Simulation summary

* wurtzite AlN in P6_3mc, No. 186, P(Al), charge -3, spin 1/2, about C1 symmetry, nucleus: N with 4 Al at 1.85 to 1.94 Å, 3.07 Å from the atom with the most spin: r2SCAN on HSE06 geometries (remark: this charge is never the stable one; in a test radical the isotropic part was over 25% off the all-electron value) a_iso(¹⁴N) 17.2 MHz, ¹⁴N anisotropic hyperfine constant b (A∥ = a + 2b) 1.93 MHz
* wurtzite GaN, Ga(i), charge +2, spin 1/2, about C3v symmetry, nucleus: N with 4 Ga at 1.93 to 1.95 Å, 5.85 Å from the atom with the most spin, mean of 3 alike: DD-PBE0 on HSE06 geometries a_iso(¹⁴N) 3.33 MHz, ¹⁴N anisotropic hyperfine constant b (A∥ = a + 2b) 0.39 MHz, atomic spin population (Voronoi partitioning) 0.008 electrons
* β-Si3N4, Va(N)–B(Si) center, charge +1, spin 1/2, on the N site with 3 Si at a mean 1.73 Å, about Cs symmetry, nucleus: N with 3 Si at 1.73 to 1.75 Å, 3.36 Å from the atom with the most spin, mean of 2 alike: HSE06 (remark: this charge is never the stable one) a_iso(¹⁴N) 1.11 MHz, ¹⁴N anisotropic hyperfine constant b (A∥ = a + 2b) 0.93 MHz, e²Qq/h (¹⁴N) -1.99 MHz, EFG asymmetry parameter η 0.10, atomic spin population (Voronoi partitioning) 0.023 electrons, net s-electron spin within the atom's projector augmented-wave sphere 0.001 electrons
* Si2N2O in Cmc2_1, No. 36, Cu(Si), charge -2, spin 1/2, about C1 symmetry, nucleus: N with 2 Si at 1.65 Å and 1 Cu at 1.89 Å, 1.89 Å from the atom with the most spin: PBEsol on HSE06 geometries a_iso(¹⁴N) 7.44 MHz, ¹⁴N anisotropic hyperfine constant b (A∥ = a + 2b) 5.52 MHz, e²Qq/h (¹⁴N) -1.13 MHz, atomic spin population (Voronoi partitioning) 0.112 electrons
* HfSiO4 in I4_1/amd, No. 141, N(O), charge +3, spin 1, about C1 symmetry, nucleus: N with 1 O at 1.29 Å and 2 Hf at 2.52 to 2.89 Å, part of the defect and with the most spin: HSE06 (remark: this charge is never the stable one; a lower, rearranged state exists) a_iso(¹⁴N) 30.3 MHz, ¹⁴N anisotropic hyperfine constant b (A∥ = a + 2b) -21.9 MHz, e²Qq/h (¹⁴N) 2.44 MHz, EFG asymmetry parameter η 0.47, atomic spin population (Voronoi partitioning) 1.502 electrons, net s-electron spin within the atom's projector augmented-wave sphere 0.041 electrons
* 3C-SiC, N(i), 3C polytype, charge 0, spin 1/2, about C2v symmetry, nucleus: N with 1 C at 1.38 Å and 2 Si at 1.70 Å, part of the defect, 1.38 Å from the atom with the most spin: DD-PBE0 on HSE06 geometries a_iso(¹⁴N) -2.48 MHz, ¹⁴N anisotropic hyperfine constant b (A∥ = a + 2b) 4.32 MHz, e²Qq/h (¹⁴N) -4.28 MHz, atomic spin population (Voronoi partitioning) 0.069 electrons
* β-Ga2O3, N(O)–N(O) center, charge -1, spin 1/2, on the O site with 3 Ga at a mean 1.87 Å and the O site with 3 Ga at a mean 1.87 Å, about C2h symmetry, nucleus: N with 3 Ga at 1.85 to 1.90 Å, part of the defect and with the most spin, mean of 2 alike: DD-PBE0 on HSE06 geometries (remark: this charge is never the stable one) a_iso(¹⁴N) 52.4 MHz, ¹⁴N anisotropic hyperfine constant b (A∥ = a + 2b) 24.4 MHz, e²Qq/h (¹⁴N) 0.82 MHz, atomic spin population (Voronoi partitioning) 0.485 electrons
* α-quartz SiO2 in P3_221, No. 154, N(O)–N(O) center, charge -1, spin 1/2, about C1 symmetry, nucleus: N with 2 Si at 1.63 to 1.64 Å, part of the defect, 2.68 Å from the atom with the most spin: PBEsol on HSE06 geometries (remark: HSE06, which gave the structure, may spread the hole too far) a_iso(¹⁴N) 6.32 MHz, ¹⁴N anisotropic hyperfine constant b (A∥ = a + 2b) 18.1 MHz, e²Qq/h (¹⁴N) -2.43 MHz, atomic spin population (Voronoi partitioning) 0.383 electrons
* hexagonal BN, Va(B), at the measured lattice, charge -1, spin 1, about D3h symmetry, nucleus: N with 2 B at 1.40 Å, with the most spin, mean of 3 alike: DD-PBE0 on HSE06 geometries a_iso(¹⁴N) 56.0 MHz, ¹⁴N anisotropic hyperfine constant b (A∥ = a + 2b) 14.7 MHz, e²Qq/h (¹⁴N) 2.12 MHz, atomic spin population (Voronoi partitioning) 0.593 electrons
* wurtzite ZnO in P63mc, N on O's site next to N on O's site, charge +1, spin 1/2, about C1 symmetry, nucleus: N with 1 N at 1.18 Å and 2 Zn at 2.10 to 2.16 Å, part of the defect and with the most spin: PBEsol on HSE06 geometries (remark: this charge is never the stable one) a_iso(¹⁴N) 4.55 MHz, ¹⁴N anisotropic hyperfine constant b (A∥ = a + 2b) 20.1 MHz, e²Qq/h (¹⁴N) 4.28 MHz, atomic spin population (Voronoi partitioning) 0.363 electrons
* monoclinic HfO2, N(O)–Al(Hf) center, charge +1, spin 1/2, on the O site with 3 Hf at a mean 2.08 Å, about C1 symmetry, nucleus: N with 1 O at 1.37 Å, 1 Al at 1.88 Å and 1 Hf at 2.14 Å, part of the defect and with the most spin: PBEsol on HSE06 geometries (remark: this charge is never the stable one) a_iso(¹⁴N) 21.6 MHz, ¹⁴N anisotropic hyperfine constant b (A∥ = a + 2b) 36.7 MHz, e²Qq/h (¹⁴N) -5.58 MHz, atomic spin population (Voronoi partitioning) 0.683 electrons
* bixbyite Y2O3, N(O), charge +2, spin 1/2, about C1 symmetry, nucleus: N with 1 O at 1.38 Å and 3 Y at 2.30 to 2.58 Å, part of the defect and with the most spin: DD-PBE0 on HSE06 geometries a_iso(¹⁴N) 21.4 MHz, ¹⁴N anisotropic hyperfine constant b (A∥ = a + 2b) 34.7 MHz, e²Qq/h (¹⁴N) -7.59 MHz, atomic spin population (Voronoi partitioning) 0.707 electrons